DFT results

- H interstitial defect in the vicinity of the nitrided SiO2/4H-SiC{0001} polar-face interface, in amorphous SiO2, 0.3 Å from interface 2 (nitrided SiO2 on C-face 4H-SiC(000-1)), bonded to 1 N for q = +1 and 1 C for q = -1: TASK (remark: one site in one model; a metastable level in HSE06; includes a wider rearrangement of the stack; its rebonding leaves an atom further out short of a bond; the same calculation in HSE06 missed its lab check) transition level above valence band of 4H-SiC (+1/0) 0.80 eV, transition level above valence band of 4H-SiC (0/-1) 1.22 eV